Calculated properties

| Crystal | Symmetry | Theory | Result |
|---|---|---|---|
| Pt2SmSi2 | P4/nmm | r2SCAN | D(EF) with spin-orbit interaction 0.46 per eV per atom |
| Sr4Au3Al | Pmm2 | r2SCAN | D(EF) with spin-orbit interaction 0.73 per eV per atom |
| Cu2Pt3Fe2 | Cmmm | r2SCAN | D(EF) with spin-orbit interaction 0.57 per eV per atom; binding energy per atom relative to free atoms (SOC included) 4.82 eV/atom |
| NpPdCsTe3 | P21/m | r2SCAN+rVV10 | D(EF) with spin-orbit interaction 0.29 per eV per atom |
| Ba2MgAg3Sn4 | P-4m2 | r2SCAN | D(EF) with spin-orbit interaction 0.41 per eV per atom |
| La3Pd7Sb4 | C2/m | r2SCAN | D(EF) with spin-orbit interaction 0.48 per eV per atom |
| Co4UB | P6/mmm | r2SCAN | D(EF) with spin-orbit interaction 1.04 per eV per atom |
| Cu4ULuSi4 | P4/mmm | r2SCAN | D(EF) with spin-orbit interaction 0.36 per eV per atom |